DFT results

According to SevenNet-l3i5 (machine-learned potential), In2PAs (P-4m2) (at 1 GPa) (remark: without LO-TO splitting) has a highest-frequency Γ mode without LO–TO splitting of 315 1/cm.